Computed values

Within r2SCAN+rVV10, the band of the symmetric C-H stretch of CH3 bonded to three Mo (one mode per cell) at the reacting site before the step Me* → CH2* + H* (earlier: Me is adsorbed alone) on clean Mo(110) surface (1.1 nm² cell) (remark: not checked against measurements) is found to have an IR intensity per cell from the dynamic dipole normal to the surface of 0.2 km/mol.

Cd on Ga's site next to Cd on Ga's site in zinc-blende GaP (space group F-43m) (in its lowest form at each charge) was studied in DD-r2SCAN (remark: not checked against measurements), where its relaxation volume ΔV_rel of the -1 charge state, Fermi energy at the valence band edge equals 17.7 Å3, its trace of the relaxation volume tensor for q = -1, E_F at the CBM equals 20.6 Å3, its lower bound over defect orientations of the formation energy change per unit tensile biaxial strain in the (001) plane, charge -1, Fermi level at VBM equals -139 meV/%, its maximum dE_f/dε over defect orientations for biaxial tensile strain in the (001) plane, q = -1, E_F at the VBM equals -67 meV/%, its strain sensitivity of the defect formation energy under [110] uniaxial tensile stress, signed minimum over orientations (q = -1, Fermi level at VBM) equals -78 meV/% and its max ∂E_form/∂ε for [110] uniaxial stress, tension positive, maximum taken over orientations, charge state q = -1, ε_F = VBM equals 12 meV/%.

Within HSE06 hybrid DFT, the complex formed by a substitutional N impurity at the O site and a substitutional Sc impurity at the Zr site in monoclinic ZrO₂ (space group P2₁/c) (charge -1, spin 1/2, on the O site with 4 Zr at a mean 2.21 Å, about C1 symmetry, nucleus: Zr with 6 O at 2.09 to 2.25 Å and 1 N at 2.21 Å, 2.21 Å from the atom with the most spin) (remark: this charge is never the stable one) is found to have an atomic spin population (Voronoi partitioning) of -0.008 electrons, an atomic s spin population ρ_s (PAW sphere) of -0.003 electrons, a local p-channel spin population (PAW-sphere projection) of -0.001 electrons and a d contribution to the site's PAW-sphere spin magnetisation of -0.008 electrons.

Within r2SCAN with HSE06 band edges, interstitial K in B4C (space group Cm) (remark: a lower state may be missing; the carriers may be the host's own; the host's gap may be too narrow) is found to have an E(0/+1) - E_VBM of 2.60 eV and an E_CBM - E(0/+1) of 1.20 eV.

Within RPBE//r2SCAN+rVV10, the etch step (*Si)3Si(CH3) + HCl(g) → (*Si)3SiCl + CH4(g) (HCl replacing CH3) on Si(111), with one CH3 on each top Si atom (1.15 nm² cell) (remark: not checked against measurements) is found to have an E_ads of the reactant (negative if bound) of 0.03 eV, a ΣE(isolated products) − ΣE(isolated reactants) of -1.31 eV, a final-state energy relative to the separated reactants (products still adsorbed) of -1.26 eV and an energy required to desorb the volatile reaction product of -0.05 eV.

Within r2SCAN+rVV10, an unsaturated bond on Si coordinated by two Si atoms and one O atom close to where the HfO₂/SiO₂ film meets the Si(001) surface (model 2) (0.5 Å into the Si from interface 1, the upper (001) face of Si against SiO2, total charge 0, reaction: Si• + HF → Si-F + H) (remark: one path at one site in one model; the released atom ends up bonded, not free; the reactants have a lower arrangement; not checked against measurements) is found to have a forward energy barrier of 0.89 eV and an energy change of the reaction (products minus reactants) of -2.11 eV.

Within PBEsol ΔSCF on r2SCAN+rVV10 geometries, a C atom (in C4CoO4; bonded to O and Co; C-O 1.14 Å, C-Co 1.78 Å; one of 4 alike) of reacted Co2(CO)8 (split into 2 × C4CoO4 (on Co and Si)) on (111)-oriented CoSi₂ with a bare surface ending in the atomic planes Si, Co, Si (coverage 0.91 per nm²) (remark: not checked against measurements; other products may be lower) is found to have a core-level C 1s binding-energy shift (relative to C bonded to O and Co in gaseous Co2(CO)8, a mean over 6 such atoms, after adding the adsorbate-free surface's work function) of -1.93 eV.

ZrN (space group Fm3̄m) (under a constant hydrostatic pressure of 4 GPa, in tension along [111], other stresses relaxed, stress and strain counted from the hydrostatic state) was studied in r2SCAN meta-GGA (remark: past the first instability in r2SCAN), where its enthalpy change ΔH at a tensile strain of 37.5% equals 1444.1 meV/atom, its enthalpy change ΔH at a tensile strain of 40% equals 1609.4 meV/atom, its enthalpy change ΔH at a tensile strain of 42.5% equals 1776.5 meV/atom, its enthalpy change ΔH at a tensile strain of 45% equals 1943.3 meV/atom and its enthalpy change ΔH at a tensile strain of 47.5% equals 2107.0 meV/atom.

One H2 molecule in amorphous SnO2 (at one cell's bottleneck, in a ring of 4 Sn and 4 O atoms, centred 1.63 Å from the nearest atom of the undisturbed glass, closest contact H to O 1.95 Å) was studied in r2SCAN+rVV10 (remark: a learned potential made the glass; for the intact gas, which may also react with the glass; a lower path may be missing), where its jump length across the barrier equals 4.7 Å, its max net atomic shift over the hop (glass atoms only) equals 1.2 Å, its hopping barrier for that one jump from its shallower minimum, using coarser settings equals 0.74 eV and its energy barrier for that single jump from its lower-energy side at coarser settings equals 1.20 eV.

Within r2SCAN meta-GGA, a substitutional vanadium impurity at the Al site in RuAl (space group Pm3̄m) (rich limits set by the pure elements or spontaneous vacancies, ignoring other compounds) (remark: not checked against measurements) is found to have a solution energy of V under Ru-rich conditions, relative to bulk V of -1.57 eV and a solution energy of V under Al-rich conditions, relative to bulk V of -0.15 eV.

Within rev-vdW-DF2, CH3 adsorbed on Ru/Si-terminated CsCl-type RuSi(110) precovered with 3.1 PF3 per nm² (0.97 nm² cell) (remark: this method missed its lab check on clean surfaces) is found to have an adsorption energy, with more negative values meaning stronger binding of -1.79 eV and a change in adsorption energy relative to the clean surface (positive = weaker binding) of 0.05 eV.

Within r2SCAN+rVV10, the reaction Zr(C2H5)2* + F* + Zn(C2H5)2(g) → Zr(C2H5)3* + ZnF(C2H5)(g) at a top Zr atom (originally bonded to 6 F) on amorphous form of ZrF₄ (1.39 nm² cell) (remark: not checked against measurements; one site of one small amorphous model) is found to have a reaction energy for uptake of the ligand of 1.52 eV.

An In atom (bonded to 6 O; 3.18 Å from the defect) at interstitial H (charge -1; as a hydroxyl; nearest metals In at 2.5 Å, In at 2.5 Å, In at 2.6 Å, In at 2.8 Å and In at 3.2 Å) in a-InGaO (In:Ga = 3:1) was studied in HSE06 on r2SCAN geometries (remark: such values missed their lab check, which had only other elements; a learned potential made the glass; metals trap two of the electrons, and in HSE06 such forms are almost never as stable as charge +1; includes a lasting rearrangement of the glass), where its nuclear quadrupole interaction constant C_Q(¹¹⁵In) equals 212 MHz.

Within r2SCAN+rVV10, the reaction Zn-O + CH3OH → Zn-OCH3 + H-O of one molecule with one Zn-O bond in vitreous Zn₂SiO₄ (at one 1.97 Å bond picked as typical, with the attacked Zn bonded to 4 O, and the leaving O to 1 Si and 2 Zn at angles of 117° and 130° to the bond, before the molecule comes) (remark: a learned potential made the glass) is found to have an attacked-Zn Bader charge of 1.36 e and a Bader charge on the leaving O atom of -1.46 e.

Within TASK on r2SCAN+rVV10 geometries, Tc-substituted 2H-WS₂ (P63/mmc, 4.17% of W replaced, N_Tc = 7.7×10²⁰ cm⁻³) (bulk layered crystal, periodic array of neutral dopants, at the undoped r2SCAN+rVV10 lattice, site symmetry mm2, no spin-orbit coupling) (remark: not checked against measurements; another form is close in energy, and other methods may prefer it) is found to have a Ē_d,maj − E_V of the lowest Tc d level in the CB of 1.42 eV, a low-energy edge of the first majority-spin technetium d level in the conduction band, referenced to the valence band top of 1.19 eV, an upper band edge of the lowest majority-channel Tc d state in the conduction band relative to the VBM of 1.52 eV, an occupied fraction of the lowest Tc d-derived majority-spin level inside the conduction band of 0.0 % and a PDOS weight on Tc of the lowest majority-spin Tc-d conduction-band level of 30 %.

Within HSE06 (relaxed in HSE06), self-trapped holes (a peroxide at charge +2) in amorphous In-Ga-Zn oxide (In:Ga:Zn = 4:2:3) (Fermi level at the conduction band minimum, against the perfect film) (remark: a learned potential made the glass; not checked against measurements, and a related check on crystals missed) is found to have a site-to-site standard deviation of the formation energy with E_F at the valence band maximum, q = +2 of 0.33 eV.

An O atom (neighbours Ga at 1.92 Å (which has 4 O), Ga at 1.94 Å (4 O), Ga at 2.02 Å (4 O), Zn at 2.05 Å (4 O); 3.96 Å from the defect) at an O vacancy (charge +2; the missing O was bonded to 2 Ga and 1 Zn; nearest metals Ga at 2.0 Å, Ga at 2.1 Å, Zn at 2.5 Å, Ga at 3.3 Å and Ga at 3.4 Å) in amorphous Ga-Zn oxide (Ga:Zn = 1:1) was studied in LAK with a full core hole on r2SCAN geometries (remark: such values missed their lab check; a learned potential made the glass), where its O K-edge NEXAFS onset shift referenced to the same atom without the defect equals 0.68 eV and its defect-induced shift of the same atom's O K-edge absorption centroid equals 0.01 eV.

The etch step (*Ge)(*GeH)(*Si)Si(OH) + HF(g) + HF(g) → (*Ge)(*GeH)(*Si)SiF + HF(g) + H2O(g) (HF replacing OH, with a second HF as the proton's relay) on mixed OH/H termination of Si₀.₅Ge₀.₅(100), with OH on the dimer Si and H on the dimer Ge, on alternate sides of the row (at a site where one Si atom starts bonded to O at 1.66, Si at 2.37, Ge at 2.39, Ge at 2.46 Å, 1.22 nm² cell) was studied in r2SCAN+rVV10 (remark: one random arrangement of the alloy), where its length of the newly formed Si-F bond in the product equals 1.61 Å.

Within ωB97M-V/SMD//B3LYP-D4, HF-mediated In–P bond scission in the InP model cluster In(OH)₂(H₂O)-PH₂ in water (2 further explicit waters, etchant at 1 mol/L, a path on which the metal first binds the new group) (remark: this method missed its lab check; the change with temperature is unreliable; the metal has fewer neighbors than in many solids, so may react far more easily than its film; the metal may hold too few waters; ωB97M-V's barriers on metals are below measured ones) is found to have a ΔG‡ at 80 °C (maximum rise in G from the reactants or any prior on- or off-path minimum) of 96.1 kJ mol⁻¹ and a log10 of the Eyring rate constant per bond (s⁻¹) at 80 °C and 1 M etchant of -1.4.

Within PBEsol ΔSCF on r2SCAN geometries, a substitutional Ta impurity at the Ti site in rutile (TiO₂) (charge +1, atom: Ti with 6 O at 1.94 to 1.99 Å, 4.6 Å from the defect) (remark: such values missed their lab check, which had only other elements) is found to have an E_B(Ti 2p) − E_B(Ti 2p, perfect crystal) of -0.02 eV.

A C atom (in CHO2; bonded to H and 2 O) of reacted HCOOH (split into CHO2 (on Hf) and H (on N)) on aminated m-HfO₂(001) surface with bridging NH₂ and bridging OH coverages of 3.8 and 3.8 nm⁻², respectively (coverage 0.95 per nm²) was studied in PBEsol ΔSCF on r2SCAN+rVV10 geometries (remark: not checked against measurements; the surface is metastable, as it has a lower form; other products may be lower; less sure, as electrons probably drifted into a level that the hole pulls down), where its C 1s core-level shift relative to C bonded to H and 2 O in gas-phase HCOOH equals -2.31 eV.

Within r2SCAN on r2SCAN+rVV10 geometries, an unsupported (100) slab of rutile GeO₂ (space group P42/mnm) containing 6 cation layers (2×2 cell, with 3 H2O taken up on each face per 51 Å² cell) (remark: not checked against measurements) is found to have an energy relative to bulk rutile (P42/mnm) and isolated H₂O at 0 K of 29.4 meV per cation.

The complex formed by a substitutional Ge impurity at the Si site and a Li interstitial defect in low quartz (SiO₂) (in its lowest form at each charge) was studied in r2SCAN meta-GGA (remark: not checked against measurements), where its relaxation volume ΔV_rel of the +1 charge state, Fermi energy at the valence band edge equals 7.0 Å3, its trace of the relaxation volume tensor for q = +1, E_F at the CBM equals 21.9 Å3, its rate of change of the formation energy with equibiaxial tensile strain in (001), charge +1, Fermi level at the top of the valence band equals -34 meV/%, its strain sensitivity of the defect formation energy under [100] uniaxial tensile stress, signed minimum over orientations (q = +1, Fermi level at VBM) equals -23 meV/% and its max ∂E_form/∂ε for [100] uniaxial stress, tension positive, maximum taken over orientations, charge state q = +1, ε_F = VBM equals -3 meV/%.

Within r2SCAN ΔSCF on r2SCAN+rVV10 geometries, a C atom (in C2H6Al; bonded to 3 H and Al, and to Cu of the surface) of the adsorbed product of the step AlMe3 → AlMe2* + Me* on clean Cu(110) surface (coverage 0.93 per nm²) (remark: its lab check passed, but had no case like this; the product may have lower forms) is found to have a binding energy of the C 1s photoemission line (zero at the Fermi level, calibrated using one measured line) of 283.68 eV.

Within r2SCAN+rVV10//rev-vdW-DF2, RuCl₂(CO)₃ adsorbed on Ru(0001) with an Al precoverage of 13.2 nm⁻² (1.59 nm² cell) (remark: the same calculation in rev-vdW-DF2 missed its lab check on clean surfaces; an adsorbed state may be short-lived; it may split as it lands; the search may have missed a lower arrangement of the layer; the clean surface's cell may differ in width) is found to have a change in adsorption energy relative to the clean surface (positive = weaker binding) of 1.18 eV.

splitting of chemisorbed AlHCl into adsorbed AlH and a chlorine adatom on Al-terminated NiAl(100) was studied in optB88-vdW//rev-vdW-DF2 (remark: this method puts whole depositions too far uphill), where its surface reaction energy ΔE, each adsorbate in its own cell equals -0.36 eV.

Within r2SCAN with half a core hole, an O atom (neighbours Ga at 1.83 Å (which has 4 O), Zn at 1.92 Å (4 O), Zn at 2.01 Å (4 O)) in a-GaZnO (Ga:Zn = 1:5) (defect-free, quenched sample 5, 1 eV broadening, energy scale calibrated to ZnO's measured peak) (remark: such values missed their lab check; a learned potential made the glass) is found to have a leading-edge position of the O K-edge XAS at σ_abs = 0.25 Mb of 531.95 eV, an intensity-weighted mean energy of the O K-edge absorption (528–548 eV) of 538.81 eV, an O K-edge XAS peak position (1st of 2 peaks) of 536.6 eV and a photon energy of O K-edge absorption peak 2 of 2 of 541.4 eV.

Within harmonic transition-state theory on r2SCAN+rVV10//rev-vdW-DF2, the reaction SiH3Cl* → SiH3* + Cl* on Si-terminated MnP-type RhSi(011) (axes b < a < c) precovered with 4.4 PF3 per nm² (1.58 nm² cell) (remark: the same calculation in rev-vdW-DF2 missed its lab check on clean surfaces' barriers; an adsorbed state may be short-lived) is found to have a 200 °C forward rate constant, log10(k/s⁻¹) of -3.2, a 300 °C forward rate constant, log10(k/s⁻¹) of -0.7 and a 400 °C forward rate constant, log10(k/s⁻¹) of 1.0.

Within HSE06 hybrid DFT, tetragonal (P42/nmc) HfO2 with Y on 6.25% of the cation sites and W on 3.12% of the cation sites (stress-free, one quasi-random Hf29Y2WO64 cell) (remark: not checked against measurements; the tetragonal cell is distorted, and is tetragonal only on average) is found to have a direction-averaged optical permittivity of 4.43.

Within HSE06 hybrid DFT, a vacancy of O next to interstitial H in HfZrO4 (space group Pc) (on the O site with 2 Hf + 1 Zr neighbours at a mean 2.11 Å, net spin 1 μB at charge +2 and 0 μB at charge +1, in a metastable form at charge +2) (remark: one charge is never the lowest (negative U); the pair isn't bound at some charges; such values missed their lab check) is found to have a lattice relaxation energy in charge state +2, starting from the relaxed structure of charge state +1 of 0.77 eV.

Al(CH3)3 adsorbed on Rh(100) was studied in rev-vdW-DF2, where its ΔZPE_ads equals 0.03 eV, its total net Bader charge summed over the adsorbate atoms equals 0.95 e, its adsorption-induced work function change at a coverage of one adsorbate per 1.16 nm² equals -0.95 eV and its highest unscaled harmonic adsorbate frequency ω_max equals 3037 cm-1.

The reaction In (adatom) + As (top layer) → In (top layer) + As (adatom) (incorporation of an adatom) on clean Si(001)-2×1 terminated by a monolayer of As (2.36 nm² cell) was studied in rev-vdW-DF2//r2SCAN+rVV10 (remark: not checked against measurements), where its incorporation energy (negative if favorable) equals 0.72 eV.